Calculated properties

Formula; Case; Functional; Remark; Site-projected s spin magnetisation (PAW sphere) [electrons]; p-electron spin moment of the atom within its PAW sphere [electrons]
non-crystalline InGaZnO4; "O atom (neighbours Zn at 2.07 Å (which has 5 O), In at 2.09 Å (4 O), In at 2.12 Å (5 O), Zn at 2.13 Å (4 O); 2.48 Å from the defect) at an O vacancy holding one H (charge 0; as H on metal; the missing O was bonded to 2 In and 1 Zn; nearest metals In at 2.0 Å, In at 2.0 Å, Zn at 2.2 Å, Ga at 2.9 Å and Ga at 3.0 Å)"; r2SCAN; "a learned potential made the glass; it may ionize in a larger cell; this form is never the stable one in HSE06"; 0.003; 0.052